SmNbO4 (C2/c), (010) slab | r²SCAN (remark: 4f levels left out) | ionization potential (IP) 7.52 eV